Calculated properties

amorphous 3:2:1 indium-gallium-zinc oxide, O atom (bonded to 2 In and 1 Ga at 1.85 to 2.10 Å), melt-quench model no. 4, without defects by LAK on r²SCAN geometries (remark: such values missed their lab check; a learned potential made the glass) => oxygen-17 quadrupolar coupling C_Q 5.31 MHz
decomposition of adsorbed Mo(HBr)(NH2)Br to adsorbed Mo(NH2)Br and HBr over the Mo/N-terminated (001) surface of β-Mo2N by harmonic transition-state theory on optB88-vdW//rev-vdW-DF2 (remark: the same calculation in rev-vdW-DF2 missed its lab check on barriers; the program warned about an electronic state) => log10 of the backward rate constant in site⁻¹ s⁻¹ at 300 °C and unit coverages 11.0
vacant O site near the interface of orthorhombic-phase Hf0.5Zr0.5O2(100) on amorphous Al2O3, depth in a-Al2O3 = 0.7 Å, relative to interface 1 by HSE06 (remark: one site in one model; shallow levels aren't counted; a lower structure may be missing) => favoured charge state with the Fermi level at the valence band edge of orthorhombic Hf0.5Zr0.5O2 2 e, lowest-energy charge state with the Fermi level at the conduction-band minimum of orthorhombic Hf0.5Zr0.5O2 0.00 e
one hydrogen atom introduced into the amorphous Ti42C17N41 structure, average over simulation cells, lowest-energy site half occupied, in equilibrium with H2 treated as an ideal gas by PBEsol on rescaled r²SCAN geometries (remark: not checked against measurements; a learned potential made the glass) => common logarithm of the gas pressure p (bar) at 25 °C -12.1, common logarithm of the gas pressure p (bar) at 100 °C -8.3, common logarithm of the gas pressure p (bar) at 400 °C -1.5